* MnCoP (Pnma, orthorhombic), biaxially strained by -1.5% in the (100) plane, cell otherwise fixed: PBEsol average nearest-neighbour interatomic distance 2.201 angstrom, shortest P nearest-neighbour distance 2.128 angstrom, largest P–ligand distance in the first coordination shell 2.459 angstrom
* Mg$_{2}$Cd$_{2}$SeTe$_{3}$ (Cm, monoclinic), +1.6% uniaxial deformation along [001], cell otherwise fixed: r2SCAN average nearest-neighbour interatomic distance 2.731 angstrom, shortest Se nearest-neighbour distance 2.651 angstrom, largest Se–ligand distance in the first coordination shell 2.721 angstrom
* GaAl (Cm, monoclinic), sheared by +4.5% between the [001] and [010] axes: PBEsol average nearest-neighbour interatomic distance 2.791 angstrom, shortest Ga nearest-neighbour distance 2.784 angstrom, largest Ga–ligand distance in the first coordination shell 3.013 angstrom
* Pd4Pt2Si3 (Amm2), on the lattice of Pd4Ni2Si3: PBEsol average nearest-neighbour interatomic distance 2.367 angstrom, average of the 4 shortest interatomic distances from the Pt site 2.350 angstrom
* NbWMo$_{2}$S$_{8}$ (Pmm2, orthorhombic), -3% uniaxial deformation along [010], cell otherwise fixed: rev-vdW-DF2 average nearest-neighbour interatomic distance 2.415 angstrom, shortest Nb nearest-neighbour distance 2.440 angstrom, largest Nb–ligand distance in the first coordination shell 2.451 angstrom
* zinc-blende FeN (F-43m), +2.4% biaxial strain in the (001) plane, other dimensions held: PBEsol average nearest-neighbour interatomic distance 1.842 angstrom, shortest Fe nearest-neighbour distance 1.842 angstrom, largest Fe–ligand distance in the first coordination shell 1.842 angstrom
* LaBiAl$_{2}$O$_{6}$ (Fm$\bar{3}$m, cubic), keeping the LaYAl$_{2}$O$_{6}$ lattice: PBEsol average nearest-neighbour interatomic distance 2.018 angstrom, average of the 12 shortest interatomic distances from the Bi site 2.635 angstrom
* CdMnTi2O6 (R3), +1.2% shear strain between [11-20] and [0001]: PBE average nearest-neighbour interatomic distance 1.945 angstrom, shortest Ti nearest-neighbour distance 1.882 angstrom, largest Ti–ligand distance in the first coordination shell 2.131 angstrom